Tl3TaS4 (I-43m) by r2SCAN with spin-orbit coupling → spin splitting at the conduction edge in r2SCAN 0.000 meV, Rashba coefficient of the conduction edge in r2SCAN 0.00 eV Å, valley splitting of the valence edge in r2SCAN 0.000 meV